Calculated properties

formula  space group  case  functional  remark  result
ferroelectric orthorhombic hafnia  -  substitutional Si on the Hf site complexed with substitutional F on the O site, charge 0, spin 1/2, on the O site with 3 Hf at a mean 2.10 Å, about C1 symmetry, nucleus: O with 1 Si at 1.69 Å and 2 Hf at 2.17 to 2.34 Å, 1.69 Å from the atom with the most spin  HSE  this charge is never the stable one; the electron may be partly the host's own  ¹⁷O isotropic hyperfine coupling constant -80.3 MHz; anisotropic ¹⁷O hyperfine coupling constant b (A∥ = a + 2b) -11.1 MHz; eQV_zz/h at the ¹⁷O nucleus -3.92 MHz; quadrupole asymmetry parameter 0.80; Voronoi spin population of the atom 0.071 electrons; s-orbital spin population in the atom's PAW sphere 0.009 electrons
isolated C adatom on Ni(100)  -  -  transition-state theory on r²SCAN+rVV10  this method missed its lab check on barriers; the prefactor is assumed, and may be tenfold off  rate constant k<sub>hop</sub>(25 °C) per path, easiest direction 8.9e-08 s⁻¹; rate constant k<sub>hop</sub>(100 °C) per path, easiest direction 0.0011 s⁻¹; rate constant k<sub>hop</sub>(250 °C) per path, easiest direction 53 s⁻¹; rate constant k<sub>hop</sub>(400 °C) per path, easiest direction 23000 s⁻¹
amorphous In-Ga-Zn oxide (In:Ga:Zn = 5:1:3)  -  Zn atom (bonded to 4 O; 2.76 Å from the defect) at an O vacancy (charge +2; the missing O was bonded to 2 In and 2 Zn; nearest metals In at 2.1 Å, Zn at 2.2 Å, In at 2.6 Å, Zn at 2.8 Å and In at 3.4 Å)  r²SCAN  such values missed their lab check; a learned potential made the glass; the sign means little, as η is near 1  ⁶⁷Zn quadrupole coupling C_Q (eQV_zz/h) 17.5 MHz; η (EFG) 0.94
(0001) surface of β-Si<sub>3</sub>N<sub>4</sub> with OH and NH coverages of 6.0 and 6.0 nm⁻²  -  surface O atom (bonded to Si; accepting 3 H bonds from N; level with the adsorbate-free surface's top heavy atom) beside reacted Ta(NtBu)(NEt2)3 (turned into C16H40N4Ta (with H from the slab, with no bond to the surface)), surface coverage 0.67 nm⁻²  r²SCAN ΔSCF on r²SCAN+rVV10 geometries  its lab check passed, but had no case like this; the surface is metastable, as it has a lower form; other products may be lower  O 1s BE (vs. E<sub>vac</sub> of the adsorbate-free surface, one-point calibration to experiment) 535.06 eV
F_S in freestanding 1L MoS<sub>2</sub> (2H phase, biaxial strain ε = −2%)  -  -  dielectric-dependent range-separated hybrid r²SCAN  such values missed their lab check  (1+/0) CTL above the VBM 1.53 eV; (1+/0) CTL below the CBM 1.49 eV; (+1/0) charge transition level relative to the vacuum level -5.05 eV; (0/1-) CTL above the VBM 2.57 eV; (0/1-) CTL below the CBM 0.44 eV; (0/-1) charge transition level relative to the vacuum level -4.00 eV
gallium(III) nitride  -  vacancy on the N sublattice complexed with substitutional Zn on the Ga site, spin-polarized, total moment 1 μB at charge state +1 and 0 μB at charge state 0  HISS  one charge is never the lowest (negative U); such barriers missed their lab check, and real ones can be far lower  classical electron trapping barrier from configuration-coordinate potential energy curves, defect charge +1 before capture 0.76 eV; Marcus-theory energy barrier to electron capture, initial charge +1 0.73 eV; classical hole capture barrier at charge 0 from the configuration coordinate diagram 0.04 eV; activation barrier for capture of a hole at charge 0, Marcus model 0.03 eV
niobium disilicide  P6<sub>2</sub>22, No. 180  substitutional Sn on the Nb site  r²SCAN  not checked against measurements  solution energy of Sn relative to bulk Sn and bulk Nb 5.50 eV
reaction NiCp(NO)* → Ni(cyclo[CCHCHCHCH])(NO)* + H* on Al-terminated NiAl(100)  -  -  harmonic transition-state theory on RPBE//rev-vdW-DF2  it probably has a faster way to split  log10 of the reactive sticking probability at 300 °C 0.0